Simulation summary

| formula | system | theory | remark | result |
|---|---|---|---|---|
| SiO2 film on the Si(111) substrate | Si atom (bonded to 4 O at 1.61 to 1.63 Å; 3.4 Å from the defect's centre; 1.7 Å into the amorphous SiO2 from the interface) at interstitial H (charge -1; 2.4 Å into the amorphous SiO2 from the interface) in a stack | HSE06 ΔSCF | atoms' shifts narrowly missed their lab check; one small model of the interface; a bond of the stack has broken; the frozen core made Si's shifts 12% too large in test molecules; includes this model's interface dipole | Si 2p core-level binding-energy shift ΔE_B from the average peak position inside the pristine silicon 3.00 eV |
| nitrided SiO2 on the (11-20) face of 4H-SiC | Si atom (bonded to 3 O at 1.60 to 1.66 Å and 1 C at 1.91 Å; 4.6 Å from the defect's centre; 0.8 Å into the amorphous SiO2 from the interface) at interstitial H (charge +1; at the interface) in a stack | PBEsol ΔSCF on HSE06 geometries | atoms' shifts narrowly missed their lab check; one small model of the interface; the frozen core made Si's shifts 12% too large in test molecules; includes this model's interface dipole | Si 2p binding energy shift with respect to the average in the interior of defect-free 4H-SiC 2.24 eV; initial-state component of the Si 2p binding-energy shift, referenced to the average peak position inside pristine 4H-SiC 1.39 eV; core-hole relaxation contribution to the Si 2p chemical shift vs. the defect-free 4H-SiC interior average 0.85 eV |